Calculated properties

| crystal | space group | method | result |
|---|---|---|---|
| Zn2Cd3Te5 | I-4m2, No. 119 | PET-MAD-S 1.6 (machine-learned potential) | c44 22.82 GPa; isotropic Poisson ratio (VRH) 0.319; longitudinal wave velocity of the polycrystalline aggregate 3.360 km s⁻¹; speed of sound (shear waves, polycrystal) 1.733 km s⁻¹; Debye temperature from elastic constants 181.2 K |
| MnYCsBr6 | P312, No. 149 | HSE | formation energy from the elements -1.90 eV per atom |